BeO(10-10) on RuAs2(010) was studied in r²SCAN+rVV10, where its interfacial work of separation equals 0.372 J m-2, its shortest interatomic distance across the interface equals 2.54 angstrom and its interface dipole potential step ΔV equals -0.0631 eV. Within r²SCAN+rVV10, hexagonal Co(0001) on ThN(111) is found to have an interfacial work of separation of 3.74 J m-2, a shortest interatomic distance across the interface of 2.69 angstrom and a Φ(Co) − Φ(ThN) of 1.45 eV. PbS(111) on rhombohedral InSe(0001) was studied in r²SCAN+rVV10, where its interfacial work of separation equals 0.248 J m-2, its shortest interatomic distance across the interface equals 3.58 angstrom and its interface dipole potential step ΔV equals -0.384 eV. Within r²SCAN+rVV10, MnPd(001) on Sb2Se3(101), coincidence cell 2 (remark: this method failed a lab check: work of separation) is found to have an interfacial work of separation of 1.76 J m-2. CuSe2(101) on SrNbO3(010) was studied in r²SCAN+rVV10, where its interfacial work of separation equals 1.84 J m-2, its shortest interatomic distance across the interface equals 3.00 angstrom and its Φ(CuSe2) − Φ(SrNbO3) equals 2.91 eV. the Cu3Au(111)–fluorite-type PbF2(111) interface was studied in r²SCAN+rVV10 (remark: this method failed a lab check: a work of adhesion's change between two substrates), where its interfacial work of separation equals 0.650 J m-2, its adhesion work (no more than twice the surface energy of the metal) equals 0.649 J m-2 and its Young's contact angle equals 127 degrees. Within r²SCAN+rVV10, TiSi2(010) (Cmcm) on BiCuS2(100) (remark: this method failed a lab check: work of separation) is found to have an interfacial work of separation of 2.13 J m-2. Sn(100) on SrHfO3(001) was studied in r²SCAN+rVV10 (remark: this method failed a lab check: work of separation), where its interfacial work of separation equals 0.867 J m-2. F-43m YNiSb(110) on I-42d CuGaS2(110) was studied in r²SCAN+rVV10, where its interfacial work of separation equals 1.41 J m-2, its shortest interatomic distance across the interface equals 2.26 angstrom and its interface dipole potential step ΔV equals -1.39 eV. AlP(110) on CaMg2As2(0001) was studied in r²SCAN+rVV10, where its interfacial work of separation equals 0.903 J m-2, its shortest interatomic distance across the interface equals 2.45 angstrom and its interface dipole potential step ΔV equals 1.62 eV. Within r²SCAN+rVV10, PrH2(111) on bcc W(111) is found to have an interfacial work of separation of 2.44 J m-2, a shortest interatomic distance across the interface of 1.88 angstrom and a Φ(PrH2) − Φ(W) of -1.32 eV. LaSn3(111) on ZnO(0001)A was studied in r²SCAN+rVV10 (remark: this method failed a lab check: work of separation), where its interfacial work of separation equals 2.54 J m-2. Within r²SCAN+rVV10, CaBr2(010) on FeSi(100) is found to have an interfacial work of separation of 0.762 J m-2, a shortest interatomic distance across the interface of 2.43 angstrom and an interface dipole potential step ΔV of -0.0742 eV. MgO(100) on cubic GeTe(100) was studied in r²SCAN+rVV10, where its interfacial work of separation equals 0.422 J m-2, its shortest interatomic distance across the interface equals 3.21 angstrom and its interface dipole potential step ΔV equals 0.123 eV. Within r²SCAN+rVV10, Ar(110) on CaNb2O6(100), coincidence cell 4 is found to have an interfacial work of separation of 0.155 J m-2, a shortest interatomic distance across the interface of 3.06 angstrom and an interface dipole potential step ΔV of 0.260 eV. Pt(100) on BaNb7O9(001) was studied in r²SCAN+rVV10, where its interfacial work of separation equals 2.36 J m-2, its shortest interatomic distance across the interface equals 2.55 angstrom and its Φ(Pt) − Φ(BaNb7O9) equals 2.80 eV.